Ta2NbCo9 in #164, uniaxial strain ∥ [11-20]: +1.5% / r²SCAN / lattice parameter a: 5.095 Å / c: 6.221 Å / ρ: 11.59 g/cm^3 / nearest-neighbor distance averaged over all atoms: 2.543 Å / minimum first-shell coordination distance d_min of Nb: 2.543 Å / first-shell Nb bond distance (max.): 2.585 Å
rock-salt PbSe in Fm-3m, +1% biaxial strain in the (111) plane / GGA-PBE / computed direct gap E_g,dir: 0.457 eV [experimental value: unstrained PbSe (rocksalt, Fm-3m): smallest direct gap = 0.29 eV (300 K)]